DFT results

LaP3O9 (space group C2221); r²SCAN; optical permittivity ε$_{opt}$ 2.65; minimum optical phonon frequency at q = 0 37 cm⁻¹; ω$_{max}$(Γ) with LO–TO splitting 1353 cm⁻¹
Na$_2$SrZnSb$_2$ (space group No. 26); r²SCAN; optical permittivity ε$_{opt}$ 10.50